First-principles data

* Al2 La1 Y4 in #166: r2SCAN+SOC volume 28 Å^3/atom
* CaFe2Si2 in I4/mmm, (101) surface, 10.8 Å film: HSE06 work function φ 4.5 eV
* Cu1 Sb1 Ti1 in #139: PBEsol lowest zone-center optical phonon frequency (negative if imaginary) 79.95 cm-1
* Ba1 In1 O5 Ta1, (110) film, around 11 Å in thickness, indices relative to the ordered structure's axes, outermost Ba exchanged for Ca: r2SCAN IP 6.6 eV